DFT results

Calculations on C₄H₄Cl₂ in #2 (at 1.5 GPa) with rSCAN yield a hole mass (harmonic mean over directions) of 2.870 m_e.

Calculations on Fr₂HfF₆ in #164 with PET-MAD-S 1.6 (machine-learned potential) yield a shear modulus (Hill average) of 9.23 GPa, a Young's modulus (Hill average) of 23.88 GPa, an elastic constant C11 of 35.28 GPa, an elastic constant C12 of 17.21 GPa, an elastic constant C13 of 14.17 GPa and an elastic constant C33 of 20.51 GPa.

Calculations on Pd₃Au₃In₂ in #47 with PBEsol (remark: doubtful: the k-mesh, or the interpolation on it, may be too coarse) yield a density of states within about 0.2 eV of the Fermi level of 0.372 states/eV per atom.

With PBEsol, we obtain for NbCu₂ in #139 a volume of 13.4 Å³/atom.

Calculations on Ga2AlN2P in P3m1 with PET-OMat-S (machine-learned potential) yield an elastic constant C44 of 65.18 GPa, a Poisson's ratio (Hill average) of 0.263, a Vickers hardness (empirical estimate) of 10.45 GPa, a longitudinal speed of sound in a polycrystal of 6.965 km/s, a transverse speed of sound in a polycrystal of 3.953 km/s and an elastic Debye temperature of 541.8 K.

Calculations on KTlCdZrS₄ in #23 with HSE06 yield a density of 4.539 g/cm³, a mean distance to the nearest neighbour of 2.668 Å, a lattice constant a of 6.644 Å, a lattice constant b of 7.940 Å, a lattice constant c of 7.980 Å and a mean distance from the Zr site to its 4 nearest neighbours of 2.422 Å.

With PET-MAD-S 1.6 (machine-learned potential), we obtain for CaRh₃Ge₂ in #191 a bulk modulus of 144 GPa.

With SevenNet-0 (machine-learned potential), we obtain for TaTiIr₁₀ in #47 a volume of 14.8 Å³/atom.

With PBEsol+SOC, we obtain for NpAu₂Ge₂ in #139 (+0.75% uniaxial strain along [100]) (remark: not the ground state) a magnetic moment of 0.73 μB/atom.

Calculations on Ta₄V₆GeSi in #164 with r2SCAN yield a theoretical band gap of 0.00 eV.

With PBEsol, we obtain for La₂Rh₄PdBi₃ in #115 a bulk modulus of 112 GPa.

Calculations on MgIn2S4 in P63mc (+1% uniaxial strain along [1-100], other dimensions held) with rev-vdW-DF2 yield an energy relative to the unstrained cell of 0.533 meV/atom and a uniaxial stress, positive in tension of 0.818 GPa.